Calculated properties

DFT-r2SCAN gives interstitial H in amorphous In-Ga-Zn oxide (In:Ga:Zn = 2:1:1) (charge +1, as a hydroxyl whose O is bonded to Ga at 1.98 Å, In at 2.32 Å, In at 2.34 Å, with the next O 1.89 Å from H) (remark: a learned potential made the glass; this method's wavenumbers just missed their lab check) an O-H stretching frequency in the harmonic approximation of 3357 cm-1, an O–H bond distance of 0.986 angstrom and a QB(H) of 0.62 e.